Computed values

Q: What does GGA-PBEsol give for a neutral Pd vacancy in Be12Pd (I4/mmm) (52-atom cell)?
A: The average DOS within approximately ±0.4 eV of the Fermi level is 0.180 states/eV per atom.

Q: What does GGA-PBEsol give for Ge at a substitutional site (GeFe) in bcc Fe (on 1 of 32 sublattice sites)?
A: The average DOS within approximately ±0.4 eV of the Fermi level is 0.908 states/eV per atom, the spin polarization near the Fermi level is 31.23 %, the net spin magnetic moment per cell is 65.18 Bohr magnetons and the largest atomic spin magnetic moment is 2.190 Bohr magnetons.